First-principles data

D022 TaAl3 in I4/mmm, +2% uniaxial strain along [001], other dimensions held
functional: PET-OMat-S (machine-learned potential)
remark: without LO-TO splitting
highest optical phonon frequency at Γ: 344 cm-1

V2Co in No. 225
functional: SevenNet-0 (machine-learned potential)
remark: without LO-TO splitting
highest optical phonon frequency at Γ: 196 cm-1